Calculated properties

At the scalar-relativistic LDA level, an isolated neutral C–Kr atom pair (lowest-energy state found, classical scattering from the repulsive branch, as a function of c.m. collision energy) (remark: not checked against measurements) shows a momentum transfer cross-section σmt at a collision energy of 100 eV of 2.55 Å², a momentum transfer cross-section σmt at a collision energy of 300 eV of 1.42 Å², a momentum transfer cross-section σmt at a collision energy of 1000 eV of 0.629 Å² and a momentum transfer cross-section σmt at a collision energy of 3000 eV of 0.266 Å². At the scalar-relativistic PBE0 level, an isolated neutral B–Ga atom pair (lowest-energy state found, classical scattering from the repulsive branch, as a function of c.m. collision energy) (remark: not checked against measurements) shows a momentum transfer cross-section σmt at a collision energy of 100 eV of 2.02 Å², a momentum transfer cross-section σmt at a collision energy of 300 eV of 1.08 Å², a momentum transfer cross-section σmt at a collision energy of 1000 eV of 0.486 Å² and a momentum transfer cross-section σmt at a collision energy of 3000 eV of 0.193 Å². According to scalar-relativistic ωB97M-V, an isolated neutral F–Co atom pair (lowest-energy state found, classical scattering from the repulsive branch, as a function of c.m. collision energy) (remark: not checked against measurements) has a momentum transfer cross-section σmt at a collision energy of 100 eV of 2.22 Å², a momentum transfer cross-section σmt at a collision energy of 300 eV of 1.26 Å², a momentum transfer cross-section σmt at a collision energy of 1000 eV of 0.624 Å² and a momentum transfer cross-section σmt at a collision energy of 3000 eV of 0.284 Å². According to scalar-relativistic PBE0, an isolated neutral H–Ne atom pair (lowest-energy state found, classical scattering from the repulsive branch, as a function of c.m. collision energy) (remark: not checked against measurements) has a momentum transfer cross-section σmt at a collision energy of 100 eV of 0.406 Å², a momentum transfer cross-section σmt at a collision energy of 300 eV of 0.170 Å² and a momentum transfer cross-section σmt at a collision energy of 1000 eV of 0.0476 Å². According to scalar-relativistic LDA, an isolated neutral Mg–Os atom pair (lowest-energy state found, classical scattering from the repulsive branch, as a function of c.m. collision energy) (remark: not checked against measurements) has a momentum transfer cross-section σmt at a collision energy of 100 eV of 3.70 Å², a momentum transfer cross-section σmt at a collision energy of 300 eV of 2.27 Å², a momentum transfer cross-section σmt at a collision energy of 1000 eV of 1.17 Å² and a momentum transfer cross-section σmt at a collision energy of 3000 eV of 0.591 Å². According to scalar-relativistic PBE0, an isolated neutral B–Sr atom pair (lowest-energy state found, classical scattering from the repulsive branch, as a function of c.m. collision energy) (remark: not checked against measurements) has a momentum transfer cross-section σmt at a collision energy of 100 eV of 2.52 Å², a momentum transfer cross-section σmt at a collision energy of 300 eV of 1.36 Å², a momentum transfer cross-section σmt at a collision energy of 1000 eV of 0.591 Å² and a momentum transfer cross-section σmt at a collision energy of 3000 eV of 0.242 Å². At the scalar-relativistic CCSD(T) level, an isolated neutral Ti–W atom pair (lowest-energy state found, classical scattering from the repulsive branch, as a function of c.m. collision energy) (remark: not checked against measurements; less sure, as one determinant describes the pair poorly) shows a momentum transfer cross-section σmt at a collision energy of 100 eV of 3.89 Å², a momentum transfer cross-section σmt at a collision energy of 300 eV of 2.57 Å², a momentum transfer cross-section σmt at a collision energy of 1000 eV of 1.48 Å² and a momentum transfer cross-section σmt at a collision energy of 3000 eV of 0.795 Å². According to scalar-relativistic ωB97M-V, an isolated neutral O–Cd atom pair (lowest-energy state found, classical scattering from the repulsive branch, as a function of c.m. collision energy) (remark: not checked against measurements) has a momentum transfer cross-section σmt at a collision energy of 100 eV of 2.86 Å², a momentum transfer cross-section σmt at a collision energy of 300 eV of 1.69 Å², a momentum transfer cross-section σmt at a collision energy of 1000 eV of 0.856 Å² and a momentum transfer cross-section σmt at a collision energy of 3000 eV of 0.391 Å². According to scalar-relativistic CCSD(T), an isolated neutral C–Sr atom pair (lowest-energy state found, classical scattering from the repulsive branch, as a function of c.m. collision energy) (remark: not checked against measurements) has a momentum transfer cross-section σmt at a collision energy of 100 eV of 2.53 Å², a momentum transfer cross-section σmt at a collision energy of 300 eV of 1.45 Å², a momentum transfer cross-section σmt at a collision energy of 1000 eV of 0.655 Å² and a momentum transfer cross-section σmt at a collision energy of 3000 eV of 0.280 Å². According to scalar-relativistic LDA, an isolated neutral Cd–Te atom pair (lowest-energy state found, classical scattering from the repulsive branch, as a function of c.m. collision energy) (remark: not checked against measurements) has a momentum transfer cross-section σmt at a collision energy of 100 eV of 5.37 Å², a momentum transfer cross-section σmt at a collision energy of 300 eV of 3.56 Å², a momentum transfer cross-section σmt at a collision energy of 1000 eV of 2.03 Å² and a momentum transfer cross-section σmt at a collision energy of 3000 eV of 1.10 Å². According to scalar-relativistic MP2, an isolated neutral Nb–Xe atom pair (lowest-energy state found, classical scattering from the repulsive branch, as a function of c.m. collision energy) (remark: not checked against measurements) has a momentum transfer cross-section σmt at a collision energy of 100 eV of 5.86 Å², a momentum transfer cross-section σmt at a collision energy of 300 eV of 3.62 Å², a momentum transfer cross-section σmt at a collision energy of 1000 eV of 1.94 Å² and a momentum transfer cross-section σmt at a collision energy of 3000 eV of 1.04 Å². According to scalar-relativistic r²SCAN, an isolated neutral Be–Zr atom pair (lowest-energy state found, classical scattering from the repulsive branch, as a function of c.m. collision energy) (remark: not checked against measurements) has a momentum transfer cross-section σmt at a collision energy of 100 eV of 2.27 Å², a momentum transfer cross-section σmt at a collision energy of 300 eV of 1.21 Å², a momentum transfer cross-section σmt at a collision energy of 1000 eV of 0.526 Å² and a momentum transfer cross-section σmt at a collision energy of 3000 eV of 0.208 Å². At the scalar-relativistic PBE0 level, an isolated pair of neutral Cu and Ru atoms (lowest electronic state found, classical scattering by the repulsive part of the potential, by centre-of-mass energy) (remark: not checked against measurements) shows a momentum transfer cross-section σmt at a collision energy of 100 eV of 3.92 Å², a momentum transfer cross-section σmt at a collision energy of 300 eV of 2.49 Å², a momentum transfer cross-section σmt at a collision energy of 1000 eV of 1.39 Å² and a momentum transfer cross-section σmt at a collision energy of 3000 eV of 0.764 Å². At the scalar-relativistic CCSD(T) level, an isolated pair of neutral B and Mn atoms (lowest electronic state found, classical scattering by the repulsive part of the potential, by centre-of-mass energy) (remark: not checked against measurements; less sure, as one determinant describes the pair poorly) shows a momentum transfer cross-section σmt at a collision energy of 100 eV of 1.78 Å², a momentum transfer cross-section σmt at a collision energy of 300 eV of 0.997 Å², a momentum transfer cross-section σmt at a collision energy of 1000 eV of 0.429 Å² and a momentum transfer cross-section σmt at a collision energy of 3000 eV of 0.171 Å². At the scalar-relativistic MP2 level, an isolated neutral V–Ag atom pair (lowest-energy state found, classical scattering from the repulsive branch, as a function of c.m. collision energy) (remark: not checked against measurements; less sure, as one determinant describes the pair poorly) shows a momentum transfer cross-section σmt at a collision energy of 100 eV of 3.99 Å², a momentum transfer cross-section σmt at a collision energy of 300 eV of 2.49 Å², a momentum transfer cross-section σmt at a collision energy of 1000 eV of 1.38 Å² and a momentum transfer cross-section σmt at a collision energy of 3000 eV of 0.722 Å². According to scalar-relativistic Hartree-Fock, an isolated neutral Ne–Mn atom pair (lowest-energy state found, classical scattering from the repulsive branch, as a function of c.m. collision energy) (remark: not checked against measurements) has a momentum transfer cross-section σmt at a collision energy of 100 eV of 2.69 Å², a momentum transfer cross-section σmt at a collision energy of 300 eV of 1.40 Å², a momentum transfer cross-section σmt at a collision energy of 1000 eV of 0.658 Å² and a momentum transfer cross-section σmt at a collision energy of 3000 eV of 0.296 Å². According to scalar-relativistic ωB97M-V, an isolated neutral Ne–Te atom pair (lowest-energy state found, classical scattering from the repulsive branch, as a function of c.m. collision energy) (remark: not checked against measurements) has a momentum transfer cross-section σmt at a collision energy of 100 eV of 3.44 Å², a momentum transfer cross-section σmt at a collision energy of 300 eV of 2.11 Å², a momentum transfer cross-section σmt at a collision energy of 1000 eV of 1.03 Å² and a momentum transfer cross-section σmt at a collision energy of 3000 eV of 0.483 Å². According to scalar-relativistic MP2, an isolated neutral Se–Hg atom pair (lowest-energy state found, classical scattering from the repulsive branch, as a function of c.m. collision energy) (remark: not checked against measurements) has a momentum transfer cross-section σmt at a collision energy of 100 eV of 4.94 Å², a momentum transfer cross-section σmt at a collision energy of 300 eV of 3.25 Å², a momentum transfer cross-section σmt at a collision energy of 1000 eV of 1.87 Å² and a momentum transfer cross-section σmt at a collision energy of 3000 eV of 1.02 Å². At the scalar-relativistic PBE0 level, an isolated pair of neutral Be and Tc atoms (lowest electronic state found, classical scattering by the repulsive part of the potential, by centre-of-mass energy) (remark: not checked against measurements) shows a momentum transfer cross-section σmt at a collision energy of 100 eV of 2.17 Å², a momentum transfer cross-section σmt at a collision energy of 300 eV of 1.19 Å², a momentum transfer cross-section σmt at a collision energy of 1000 eV of 0.533 Å² and a momentum transfer cross-section σmt at a collision energy of 3000 eV of 0.220 Å². According to scalar-relativistic r²SCAN, an isolated neutral Kr–Bi atom pair (lowest-energy state found, classical scattering from the repulsive branch, as a function of c.m. collision energy) (remark: not checked against measurements) has a momentum transfer cross-section σmt at a collision energy of 100 eV of 5.78 Å², a momentum transfer cross-section σmt at a collision energy of 300 eV of 3.60 Å², a momentum transfer cross-section σmt at a collision energy of 1000 eV of 2.02 Å² and a momentum transfer cross-section σmt at a collision energy of 3000 eV of 1.10 Å². According to scalar-relativistic CCSD(T), an isolated neutral Cr–Os atom pair (lowest-energy state found, classical scattering from the repulsive branch, as a function of c.m. collision energy) (remark: not checked against measurements; less sure, as one determinant describes the pair poorly) has a momentum transfer cross-section σmt at a collision energy of 100 eV of 3.90 Å², a momentum transfer cross-section σmt at a collision energy of 300 eV of 2.60 Å², a momentum transfer cross-section σmt at a collision energy of 1000 eV of 1.53 Å² and a momentum transfer cross-section σmt at a collision energy of 3000 eV of 0.843 Å². At the scalar-relativistic Hartree-Fock level, an isolated neutral N–Ta atom pair (lowest-energy state found, classical scattering from the repulsive branch, as a function of c.m. collision energy) (remark: not checked against measurements) shows a momentum transfer cross-section σmt at a collision energy of 100 eV of 2.67 Å², a momentum transfer cross-section σmt at a collision energy of 300 eV of 1.66 Å², a momentum transfer cross-section σmt at a collision energy of 1000 eV of 0.851 Å² and a momentum transfer cross-section σmt at a collision energy of 3000 eV of 0.406 Å². According to scalar-relativistic r²SCAN, an isolated neutral Al–I atom pair (lowest-energy state found, classical scattering from the repulsive branch, as a function of c.m. collision energy) (remark: not checked against measurements) has a momentum transfer cross-section σmt at a collision energy of 100 eV of 4.20 Å², a momentum transfer cross-section σmt at a collision energy of 300 eV of 2.42 Å², a momentum transfer cross-section σmt at a collision energy of 1000 eV of 1.23 Å² and a momentum transfer cross-section σmt at a collision energy of 3000 eV of 0.577 Å². At the scalar-relativistic MP2 level, an isolated neutral Be–Fe atom pair (lowest-energy state found, classical scattering from the repulsive branch, as a function of c.m. collision energy) (remark: not checked against measurements; less sure, as one determinant describes the pair poorly; far from CCSD(T), as second order isn't enough) shows a momentum transfer cross-section σmt at a collision energy of 100 eV of 1.61 Å², a momentum transfer cross-section σmt at a collision energy of 300 eV of 0.875 Å², a momentum transfer cross-section σmt at a collision energy of 1000 eV of 0.366 Å² and a momentum transfer cross-section σmt at a collision energy of 3000 eV of 0.145 Å². According to scalar-relativistic Hartree-Fock, an isolated neutral P–Zr atom pair (lowest-energy state found, classical scattering from the repulsive branch, as a function of c.m. collision energy) (remark: not checked against measurements) has a momentum transfer cross-section σmt at a collision energy of 100 eV of 3.99 Å², a momentum transfer cross-section σmt at a collision energy of 300 eV of 2.37 Å², a momentum transfer cross-section σmt at a collision energy of 1000 eV of 1.13 Å² and a momentum transfer cross-section σmt at a collision energy of 3000 eV of 0.537 Å². According to scalar-relativistic r²SCAN, an isolated neutral Sc–Sr atom pair (lowest-energy state found, classical scattering from the repulsive branch, as a function of c.m. collision energy) (remark: not checked against measurements) has a momentum transfer cross-section σmt at a collision energy of 100 eV of 4.28 Å², a momentum transfer cross-section σmt at a collision energy of 300 eV of 2.54 Å², a momentum transfer cross-section σmt at a collision energy of 1000 eV of 1.28 Å² and a momentum transfer cross-section σmt at a collision energy of 3000 eV of 0.615 Å². According to scalar-relativistic Hartree-Fock, an isolated neutral Ta–Bi atom pair (lowest-energy state found, classical scattering from the repulsive branch, as a function of c.m. collision energy) (remark: not checked against measurements) has a momentum transfer cross-section σmt at a collision energy of 100 eV of 6.22 Å², a momentum transfer cross-section σmt at a collision energy of 300 eV of 3.99 Å², a momentum transfer cross-section σmt at a collision energy of 1000 eV of 2.31 Å² and a momentum transfer cross-section σmt at a collision energy of 3000 eV of 1.34 Å². At the scalar-relativistic ωB97M-V level, an isolated neutral Cu–Pt atom pair (lowest-energy state found, classical scattering from the repulsive branch, as a function of c.m. collision energy) (remark: not checked against measurements) shows a momentum transfer cross-section σmt at a collision energy of 100 eV of 4.38 Å², a momentum transfer cross-section σmt at a collision energy of 300 eV of 2.84 Å², a momentum transfer cross-section σmt at a collision energy of 1000 eV of 1.63 Å² and a momentum transfer cross-section σmt at a collision energy of 3000 eV of 0.923 Å². At the scalar-relativistic CCSD(T) level, an isolated pair of neutral Ge and Pd atoms (lowest electronic state found, classical scattering by the repulsive part of the potential, by centre-of-mass energy) (remark: not checked against measurements) shows a momentum transfer cross-section σmt at a collision energy of 100 eV of 4.35 Å² and a momentum transfer cross-section σmt at a collision energy of 300 eV of 2.83 Å². At the scalar-relativistic r²SCAN level, an isolated pair of neutral V and Bi atoms (lowest electronic state found, classical scattering by the repulsive part of the potential, by centre-of-mass energy) (remark: not checked against measurements) shows a momentum transfer cross-section σmt at a collision energy of 100 eV of 5.02 Å², a momentum transfer cross-section σmt at a collision energy of 300 eV of 3.09 Å², a momentum transfer cross-section σmt at a collision energy of 1000 eV of 1.66 Å² and a momentum transfer cross-section σmt at a collision energy of 3000 eV of 0.890 Å². According to scalar-relativistic MP2, an isolated neutral Na–Cd atom pair (lowest-energy state found, classical scattering from the repulsive branch, as a function of c.m. collision energy) (remark: not checked against measurements) has a momentum transfer cross-section σmt at a collision energy of 100 eV of 3.60 Å², a momentum transfer cross-section σmt at a collision energy of 300 eV of 2.12 Å², a momentum transfer cross-section σmt at a collision energy of 1000 eV of 1.03 Å² and a momentum transfer cross-section σmt at a collision energy of 3000 eV of 0.490 Å². At the scalar-relativistic MP2 level, an isolated neutral Rh–Ir atom pair (lowest-energy state found, classical scattering from the repulsive branch, as a function of c.m. collision energy) (remark: not checked against measurements; far from CCSD(T), as second order isn't enough) shows a momentum transfer cross-section σmt at a collision energy of 100 eV of 4.89 Å².